Calculated properties

crystal  space group  method  remark  result
CsCl-type AlPd  -  r2SCAN with spin–orbit coupling  not checked against measurements  squared intraband plasma frequency in energy units, ħ²ω_p² 67.5 eV²
InLi$_2$Mg  Fm$\bar{3}$m  RPBE  not checked against measurements  squared intraband plasma frequency in energy units, ħ²ω_p² 42.4 eV²
Pd$_2$Si  P$\bar{6}$2m  DFT-PBEsol  not checked against measurements  (ħω_p,a)² 16.2 eV²; (ħω_p,c)² 24.4 eV²
B2 ScAg  Pm-3m  DFT-r2SCAN  not checked against measurements  squared intraband plasma frequency in energy units, ħ²ω_p² 29.0 eV²